Simulation summary

crystal & space group & theory & remark & magnetic moment per atom [Bohr magnetons per atom] \\
\hline
Ag$_{3}$Sn$_{5}$P$_{6}$ & I$\bar{4}$3m & r2SCANh & - & 0.00 \\
TiNi14Si & Amm2 & r2SCAN & the magnetic order is undecided & 0.00 \\
ZrMn$_{6}$AlSn$_{5}$ & P$\bar{6}$m2 & r2SCAN & - & 0.00 \\
Li$_{3}$NbS$_{4}$ & I$\bar{4}$2m & r2SCAN+rVV10 & - & 0.00 \\
TaMo3C4 & P63/mmc & r2SCAN & - & 0.00 \\
Ti2Mo2GeC3 & P63/mmc & r2SCAN & - & 0.00 \\
V$_{3}$(PO$_{4}$)$_{2}$ & P4$_{3}$32 & r2SCAN & - & 0.00 \\
VRhGa2 & P4/nmm & r2SCAN & - & 0.00 \\
Be$_{2}$GaAl$_{3}$O$_{8}$ & P2$_{1}$/c & r2SCAN & - & 0.00 \\
LiSbTeO6 & R3 & r2SCAN & - & 0.00 \\
Y$_{5}$Rh$_{2}$Bi & I4/mcm & r2SCAN & the magnetic order is undecided & 0.05 \\
MnTh2N3 & Immm & r2SCAN & - & 0.00 \\
GaAs & P42/mnm & HSE06 & - & 0.00 \\
Zn$_{4}$Be$_{3}$Si$_{3}$O$_{12}$ & P$\bar{4}$3n & r2SCAN & - & 0.00 \\
K$_{24}$Mg$_{3}$AlI$_{32}$ & Fm$\bar{3}$m & r2SCAN+rVV10 & - & 0.00 \\
Ta2C & P63mc & r2SCAN & - & 0.00 \\